First-principles data

An In atom (bonded to 5 O; to 6 O without the defect; 3.53 Å from the defect) at interstitial H (charge +1; as a hydroxyl; nearest metals Zn at 2.5 Å, In at 2.6 Å, Ga at 2.9 Å, Zn at 2.9 Å and Zn at 3.1 Å) in a-InGaZnO₄ obtained at a quenching rate of 3 K ps⁻¹ was studied in r2SCAN meta-GGA (remark: such values missed their lab check, which had only other elements; a learned potential made the glass; includes a lasting rearrangement of the glass), where its QCC C_Q for In-115 equals 346 MHz and its η (EFG) equals 0.22.